Computed values

Formula & Space group & Functional & Remark & Result \\
\hline
half-Heusler YNiBi & - & r2SCAN shifted to the HSE06 gap with spin–orbit coupling & - & absorption coefficient at 589 nm from direct transitions 45 per μm; theoretical maximum power conversion efficiency of a 0.5 μm thick solar cell from direct absorption 1.0 % \\
CaNbGe & #129 & r²SCAN & - & elastic constant C$_{11}$ 90.8 GPa; elastic constant C$_{12}$ 66.2 GPa; elastic constant C$_{13}$ 38.5 GPa; elastic constant C$_{33}$ 104 GPa; elastic constant C$_{44}$ 50.5 GPa; elastic constant C$_{66}$ 72.2 GPa \\
Tl$_{5}$NpS$_{5}$ & #2 & r2SCAN+rVV10 & - & electron effective mass along an axis tilted 20 degrees from [01$\bar{1}$] 2.0 mₑ; electron effective mass along an axis tilted 10 degrees from [1$\bar{1}$$\bar{1}$] 3.6 mₑ; m$_{e}$* (17° from [100]) 5.1 mₑ \\
Ba$_{2}$SnBi$_{2}$ & #71 & r2SCAN+rVV10 & - & shortest Bi–Bi distance 3.15 Å; d$_{NN}$(Sn–Bi) 3.26 Å; d$_{NN}$(Ba–Bi) 3.63 Å \\
Sc$_{2}$ZrRh$_{5}$Si$_{2}$ & #127 & r²SCAN & - & Drude plasma energy ħΩ_p 4.05 eV; Fermi velocity v$_{F}$ (rms) 5.44 ×10⁵ m/s; ρ$_{0}$ × λ 17.5 ×10⁻¹⁶ Ω m²; smallest principal plasma frequency 1.41 eV; maximum plasma frequency 6.72 eV; ρλ along the most favorable axis 6.73 ×10⁻¹⁶ Ω m² \\
Y$_{3}$NiZn & #69 & r²SCAN & - & reflectance at a wavelength of 450 nm 50 %; reflectance at a wavelength of 550 nm 54 %; reflectance at a wavelength of 633 nm 58 %; reflectance at a wavelength of 650 nm 59 % \\
Ac$_{2}$TiN$_{3}$H & #71 & r²SCAN & - & VB1–VB2 splitting 0.59 eV \\
Fe$_{6}$CoIr & #123 & r²SCAN & metallic, and in good metals electrons carry most of the heat & Pugh's ductility index (B/G) 2.12; longitudinal speed of sound 5.84 km/s; transverse acoustic velocity 3.14 km/s; average speed of sound 3.51 km/s; Debye temperature θ$_{D}$ 455 K; theoretical minimum κ$_{L}$ 1.3 W/m-K \\
CaCuGa$_{2}$Al & #119 & r²SCAN & - & L* 77; CIELAB a* (+ red, − green) 1; CIE b* -2; CIELAB chroma C* 2 \\
Pd$_{5}$BiSe & #123 & r²SCAN & - & ΔH$_{f}$ -0.2 eV per atom \\
LuAg$_{6}$O$_{8}$Cl & #225 & r²SCAN & - & magnitude of C$_{Q}$(O) 6.81 MHz; highest zero-field quadrupole resonance frequency of the O nuclei 2.04 MHz \\
Ta5Nb4Ir & P4/mmm & r²SCAN & - & Ta 5d orbital occupancy per atom 3.9; normalized first moment of the occupied Ta 5d projected density of states about E$_{F}$ -1.96 eV; Nb 4d orbital occupancy per atom 4.3; normalized first moment of the occupied Nb 4d projected density of states about E$_{F}$ -1.76 eV; Ir 5d orbital occupancy per atom 7.9; normalized first moment of the occupied Ir 5d projected density of states about E$_{F}$ -3.71 eV \\